First-principles data

Formula	Symmetry	Functional	Remark	Result
tetragonal Cu2ZnY3	P4/mmm, #123	r²SCAN	-	resistivity ρ at 300 K 34.1 uOhm cm
rhombohedral SnFeF6	R-3, #148	r²SCAN	without LO-TO splitting	maximum zone-center phonon frequency (no LO-TO splitting) 559 cm-1